DFT results

r2SCAN meta-GGA run on VC (Fm-3m), F migration by the interstitial mechanism, at rest F takes a site of C and pushes that atom out (remark: not checked against measurements; run without spin, though r2SCAN would give the crystal moments; the small cell strains the saddle, raising its energy; a lower path may have been missed) finished: classical energy barrier to three-dimensional migration (no ZPE) = 4.00 eV, ZPE-corrected migration barrier for 3D diffusion = 4.01 eV
HSE06 on r²SCAN geometries run on F-43m 3C-SiC with Se impurities filling 3.12% of the C sites (N_Se = 1.5×10²¹ cm⁻³), periodic dopants in charge state q = 0, undoped lattice parameters from r2SCAN, w/o SOC (remark: not checked against measurements) finished: root-mean-square matrix element for electron scattering by dopants, multiplied by the cell volume, at wavevector transfer 1.44 Å⁻¹ and 0.00 eV from the band edge = 180 eV Å³
ωB97M-V/SMD//B3LYP-D4 run on second transition-state structure for breaking the Si-O bond between SiH2(GeH3) and OH in a SiGe cluster model through acid hydrolysis by H3O⁺ in aqueous solution, 3 further explicit waters, etchant at 1 mol/L, associative path; at this point: Si-O breaks and H transfer finished: WBI(Si–O_leaving) = 0.12, IAO-derived charge of the silicon center = 0.85 e, IAO atomic charge on the departing O atom = -0.75 e
harmonic transition-state theory on RPBE//rev-vdW-DF2 run on elementary step SiCl2* → SiCl* + Cl* on the Si termination of Mo3Si(110) at 14.8 nm⁻² N precoverage, cell cross-section 1.35 nm^2 (remark: the layer has a lower arrangement that the search missed; the surface itself rearranges; may include a further rebuilding of the surface; any barrier to entering the layer is left out) finished: common logarithm of the reaction probability per surface collision from the gas phase at 300 °C, layer blocking not included = 0.0
rev-vdW-DF2 run on bare Al(111), ordered monolayer of the amine C8H19N (R-NH2 → RNH2*, R = octyl), 3.63 molecules per nm², 1 per cell (remark: this kind of calculation missed its lab check) finished: monolayer height, measured from the uncoated surface's highest atom to the molecules' highest atom with H omitted = 8.8 angstrom
RPBE on r²SCAN geometries run on CuAl2 (I4/mcm, No. 140), Re_Al defect, rich limits from the elemental reference phases or the onset of spontaneous vacancy formation, neglecting secondary compound phases (remark: not checked against measurements) finished: heat of solution of bulk rhenium at the Cu-rich limit = 0.96 eV, heat of solution of bulk rhenium at the Al-rich limit = 1.18 eV
r2SCAN meta-GGA run on a-InGaO (In:Ga = 1:1), Ga atom (bonded to 5 O; 3.24 Å from the defect) at an O vacancy holding one H (charge -1; as H on metal; the missing O was bonded to 1 In and 2 Ga; nearest metals Ga at 1.7 Å, In at 2.0 Å, Ga at 3.0 Å, Ga at 3.5 Å and Ga at 3.5 Å) (remark: not checked against measurements; a learned potential made the glass; it may ionize in a larger cell; metals trap two of the electrons, and in HSE06 such forms are almost never as stable as charge +1; includes a lasting rearrangement of the glass; without the cell's charged background, about 0.2 eV higher per unit of positive charge; with the core hole its sign may differ) finished: ΔEB(Ga 1s, initial state) with respect to the pristine-film Ga average = 0.32 eV, initial-state contribution to the Ga 1s binding energy shift, referenced to the same atom with no defect present = 0.43 eV
PBEsol on HSE06 geometries run on diamond (C), Al_C-Mg_C associate, charge +1, spin 1, about C3v symmetry, nucleus: Mg with 6 C at 1.99 to 2.25 Å and 1 Al at 2.12 Å, part of the defect, 1.99 Å from the atom with the most spin finished: ²⁵Mg quadrupolar coupling constant CQ = -8.06 MHz, Voronoi spin population of the atom = 0.100 electrons
r²SCAN on HSE06 geometries run on wurtzite GaN (P63mc, No. 186), Be_Ga-Be_Ga associate, charge -1, spin 1/2, about Cs symmetry, nucleus: Ga with 4 N at 1.95 Å, 5.13 Å from the atom with the most spin finished: ⁶⁹Ga nuclear quadrupole coupling eQV_zz/h = -3.85 MHz, Voronoi spin population of the atom = 0.002 electrons
optB88-vdW//rev-vdW-DF2 run on Mo(CO)6(a) → Mo(CO)5(a) + CO(a) on hydrogen-precovered molybdenum (321) at 10.8 H nm⁻², cell cross-section 1.67 nm^2 (remark: the same calculation in rev-vdW-DF2 missed its lab check on clean surfaces' barriers; the saddle has no imaginary mode on a rigid slab) finished: energy of the activated complex relative to the reactant in the gas phase = -3.04 eV
RPBE on rescaled rev-vdW-DF2 geometries run on atomic H on the Si/Ti-terminated C54-TiSi2(131) surface, axes a < b < c, 1.4 H atoms/nm², most stable site (remark: the same calculation in rev-vdW-DF2 missed its lab check on pure metals) finished: adsorption energy of H relative to ½ H2(g) (negative = exothermic) = -0.13 eV
r²SCAN+rVV10 run on Sb adatom on Nb(110) (remark: this method missed its lab check on barriers) finished: surface migration energy by the hopping mechanism, easiest direction = 0.376 eV
r²SCAN+rVV10 run on one F atom on freestanding O-doped porous graphene (one C₆ ring removed, O substituting for the 6 rim atoms), activated complex for permeation (remark: an electronic state is unsure) finished: guest–midplane distance = 0.00 angstrom, Bader charge on F = -0.43 e, F magnetic moment integrated in the PAW sphere = 0.48 Bohr magnetons, nearest-neighbor distance from guest F to sheet O = 2.81 angstrom, maximum displacement of the membrane atoms = 0.01 angstrom, sheet deformation energy = 0.01 eV
DD-r²SCAN + one-dimensional multiphonon theory with HSE06 coupling run on corundum (Al2O3), Ga_Al-H_i associate, N↑ − N↓ equivalent to 0 μB at q = +1 and 1 μB at q = 0, higher-lying local minimum at q = +1 (remark: one charge is never the lowest (negative U); one vibration describes it poorly; from an extrapolated curve; other routes probably dominate; such values missed their lab check badly, and real capture can be far faster) finished: electron-capture cross section of the +1 charge state at 300 K, direct multiphonon process = 1.6e-16 cm²
PBEsol on HSE06 geometries run on α-quartz SiO2, Ge_Si-Na_i associate, charge 0, spin 1/2, about C1 symmetry, nucleus: O with 1 Si at 1.60 Å, 1 Ge at 1.85 Å and 1 Na at 2.19 Å, 1.85 Å from the atom with the most spin (remark: this charge is never the stable one) finished: ¹⁷O isotropic hyperfine coupling constant = -35.8 MHz, axial component of the ¹⁷O hyperfine tensor, (A∥ − A_iso)/2 = -5.06 MHz, ¹⁷O nuclear quadrupole coupling e²Qq/h = -5.78 MHz, Voronoi spin population of the atom = 0.034 electrons
B3LYP-D4/C-PCM run on the second intermediate in the aqueous cleavage of the Si-N bond of Si(OSiH3)2(NH2)-NHSiH3 (a cluster model of silicon oxynitride) by water (helped by NH3), 3 further explicit waters, etchant at 1 mol/L, associative path; at this point: adduct finished: distance between the central Si and the leaving N = 1.732 angstrom